We ran optB88-vdW//rev-vdW-DF2 on Rh(CH2CHCH2)3 adsorbed on Rh(111) precovered with 3.8 NH per nm² (1.57 nm² cell) (remark: the same calculation in rev-vdW-DF2 missed its lab check on clean surfaces; it may split as it lands; it binds differently on the clean surface) and found that its change in adsorption energy relative to the clean surface (positive = weaker binding) is 0.23 eV.

We ran r2SCAN with semicore states on an O atom (bonded to 4 In at 2.15 to 2.23 Å) in amorphous In-Ga-Zn oxide (In:Ga:Zn = 3:1:1) (defect-free, quenched sample 4) (remark: such values missed their lab check; a learned potential made the glass) and found that its C_Q(¹⁷O) is 1.97 MHz.

When interstitial H near the interface of amorphous HfO2 on amorphous In3GaZn2O8 (0.1 Å into the amorphous HfO2 from interface 2, bonded to 1 O at charge +1, bonded to 1 Hf + 1 In at charge -1) is calculated with HISS (remark: one site in one model; shallow levels aren't counted), the equilibrium charge state over the entire bandgap of amorphous In3GaZn2O8 is 1 e.

We ran r2SCAN+rVV10 with PBEsol's Born charges and ε∞ on a rock-salt MgO supercell with 1 of its 16 Mg atoms replaced by Be ((111) film at -1% biaxial strain, space group Cm, pseudocubic axes a ≤ b ≤ c, single domain at 0 K and fixed strain) (remark: this method missed its lab check; r2SCAN+rVV10 misses the rise in permittivity seen in real (Be,Mg)O films) and found that its mean zero-frequency dielectric permittivity ε(0) is 9.57, its static εr perpendicular to the film surface is 10.1, its a-axis static dielectric constant is 9.48, its static relative permittivity along the b axis is 9.48 and its total (ionic + electronic) dielectric constant in the c direction is 9.75.

We ran HSE06-D3(BJ)//r2SCAN+rVV10 on the reaction [C6H6N]* + Mo(C6H6)2 → [C6H6N]Mo(C6H6)* + C6H6 at a full inhibitor layer of aniline (bound by aniline + OH* → C6H6N* + H2O; 4.5 per nm²), less one molecule per cell, on amorphous Al2O3 with 7.2 OH per nm² (1.11 nm² cell) (remark: not checked against measurements; a structure isn't fully relaxed; from a constrained structure, not a true saddle; one patch of a glass that a learned potential made; the slab has a lower form; the true top may be higher) and found that its ETS relative to the separated reactants is 1.98 eV.

We ran RPBE on Si substituting for Ni at the coincidence interface of Si-terminated NiSi2(111) with Si-terminated 3C-SiC(111) (single antisite per 1.13 nm², domain-matched 9:13 in surface cells, rotated 13.9°, residual strain of 2.9% and 2.9% in the SiC) (remark: the same calculation in r2SCAN missed its lab check; an idealized interface, with no sites tried inside the SiC; the conductor would break within itself first) and found that its ΔW_sep per antisite (Rice–Wang), antisite on the NiSi2 fracture surface, negative if embrittling is -0.39 eV.

We ran DD-PBE0 on HSE06 geometries on Mg_Si-V_Si in 4H-CSi (space group No. 186) (4H polytype, charge +1, spin 3/2, on the quasi-cubic site of Si and the quasi-cubic site of Si, about C1 symmetry, nucleus: Si with 4 C at 1.84 to 1.89 Å, 1.84 Å from the atom with the most spin) (remark: a state with opposed spins is lower; the ground state is unsure) and found that its net unpaired spin inside the atomic Voronoi polyhedron is 0.010 electrons.

When the recoil ejection of SiCl from the surface of bare buckled-dimer Si(100)-p(2×2) + Cl (5.1 nm⁻²) (center-of-mass impulse on SiCl along the outward normal, with its Si atom 1.94 Å below the highest atom and 3 Si-Si bonds to the substrate, cell area 1.18 nm², T = 0 K) is calculated with HSE06 on r2SCAN geometries (remark: the same calculation in r2SCAN missed its lab check on differences between elements' cohesive energies), the unrelaxed removal energy of neutral SiCl (all atoms fixed) is 6.21 eV.